Calculations on a recoiling W atom in WSe2 (2H polytype, bonded to 6 Se, 150-atom cell at 0 K, at r2SCAN+rVV10's lattice, kicked about 3° off [-1010], 38° from pointing at a bonded neighbour, on a line that passes 1.6 Å from the W atom 2.9 Å ahead, one trajectory after a recoil of 42.8 eV) with HSE06 on r2SCAN geometries (remark: not checked against measurements) yield a total formation energy of the relaxed residual defects of 9.88 eV.
With r2SCAN meta-GGA, we obtain for the Te recoil in Sb2Te3 (tetradymite structure, bonded to 3 Sb, 140-atom cell at 0 K, at r2SCAN+rVV10's lattice, kicked about 3° off [11-20], 42° from pointing at a bonded neighbour, on a line that passes 0.2 Å from the Te atom 4.3 Å ahead, one trajectory after a recoil of 8.29 eV) (remark: not checked against measurements) a total formation energy of the relaxed residual defects of 2.28 eV.